{"formula": "an As dangling bond (backed by two Ga and one As) with added H near the interface of Al2O3 on As-terminated GaAs(001)", "case": "1.2 Å into the GaAs from interface 2, the lower As-terminated (001) face of GaAs against Al2O3", "xc": "HISS", "remark": "one site in one model; shallow levels aren't counted; a lower structure may be missing", "charge state stable throughout the band gap of GaAs [e]": 0.00}